Si: silicon with 1 F and 2 Si added, structure bf5453; r²SCAN; energy from the start -0.08 eV